Simulation summary

GGA-PBEsol predicts that Sn3Ge12C in P3m1 has a formation energy of 0.25 eV atom⁻¹.
GGA-PBEsol predicts that CdPbSe4Sn2 in P2/m has a formation energy of -0.46 eV atom⁻¹.
r2SCAN meta-GGA gives Au2BGaSe4 in Ama2 (remark: doubtful: it includes the strain energy of another functional's geometry) a formation energy of -0.12 eV atom⁻¹.
HSE06 hybrid DFT predicts that Al3La2Pt4Si in P-4m2 (remark: doubtful: it includes the strain energy of another functional's geometry) has a formation energy of -1.26 eV atom⁻¹.
vdW-DF2 gives Ba2O5Y2 in C2/m (remark: doubtful: it includes the strain energy of another functional's geometry) a formation energy of -3.46 eV atom⁻¹.
vdW-DF-cx gives Mg6O8Sn in Fm-3m a formation energy of -2.74 eV atom⁻¹.
DFT-LDA gives SSbScTe2 in Cm (remark: doubtful: it includes the strain energy of another functional's geometry) a formation energy of -0.44 eV atom⁻¹.
GGA-PBEsol predicts that AgCu4NiBi2 in Pm has a formation energy of 0.13 eV atom⁻¹.
r2SCAN meta-GGA gives Ni3Sn in I4/mmm a formation energy of -0.11 eV atom⁻¹. Measurements on Ni3Sn (MgCd3 type, P63/mmc) find a formation enthalpy of -24.6 kcal/mol (298 K).
r2SCAN+D3(BJ) gives C4H6Te4 in P21/c a formation energy of 0.20 eV atom⁻¹.
HSE06 hybrid DFT gives F6NiSn2 in P-3 (spins ferromagnetic) (remark: doubtful: it includes the strain energy of another functional's geometry) a formation energy of -2.23 eV atom⁻¹.
OFR2 gives Ge4PtZr in P2/m (remark: doubtful: it includes the strain energy of another functional's geometry) a formation energy of -0.08 eV atom⁻¹.